{"formula": "Cp adsorbed on Ru(10-15)", "xc": "optB88-vdW//rev-vdW-DF2", "remark": "the same calculation in rev-vdW-DF2 missed its lab check", "formation energy (against CH4(g) and H2(g)) [eV]": 3.41}
{"formula": "pristine Mo(110)", "case": "MoOCl4 adsorbed on a full inhibitor layer of ethanol (bound by EtOH → C2H5O* + ½ H2; 5.9 per nm²), 1.54 nm² cell, gas at 10 Pa", "xc": "transition-state theory on r2SCAN+rVV10", "remark": "not checked against measurements; the adsorbed precursor is ionized, so this holds only at about one per cell; with estimated vibrations", "log10 of the equilibrium fractional coverage by the intact molecule, ignoring reactions (400 °C)": 0.0}
{"formula": "dissociation of adsorbed CH3C(C)OH into adsorbed CH3C(C)O and adsorbed H on the Ru/Si-terminated (110) surface of CsCl-type RuSi", "xc": "harmonic transition-state theory on rev-vdW-DF2", "remark": "this method missed its lab check on barriers", "log10 of the forward rate constant in s⁻¹ (200 °C)": 8.9, "log10 of the forward rate constant in s⁻¹ (300 °C)": 9.7, "log10 of the forward rate constant in s⁻¹ (400 °C)": 10.3, "log10 of the backward rate constant in s⁻¹ (300 °C, per site at unit coverages)": 8.8}
{"formula": "amorphous SiO2 film surface with an areal OH density of 4.1/nm²", "case": "reaction O-H* + HfCl4 → O-HfCl3* + HCl at a full inhibitor layer of methanesulfonic acid (bound by MeSO3H + OH* → CH3SO3* + H2O; 3.4 per nm²), 1.45 nm² cell, gas at 10 Pa", "xc": "transition-state theory on ωB97M-V//r2SCAN+rVV10", "remark": "not checked against measurements; one patch of a glass that a learned potential made; the slab has a lower form; with estimated vibrations", "log10 of the rate constant of the reaction from the adsorbed state in s⁻¹ (250 °C)": -2.4}